- TaNbMnB4 (Imm2): MACE-MPA-0 (machine-learned potential) ΔHf -0.65 eV/atom
- ScRh2Pt (P4/mmm, No. 123): SevenNet-0 (machine-learned potential) ΔHf -0.76 eV/atom